DFT results

carbon substituted for silicon at the (113) twin boundary in C54-structured TiSi2, substituting on the most open Si site, one solute atom per 0.72 nm², with a the shortest axis and c the longest
functional: DFT-r2SCAN
remark: not checked against measurements; the solute relaxes over 1 Å off that site
segregation energy from a substitutional site in bulk TiSi2 (negative if bound): -1.52 eV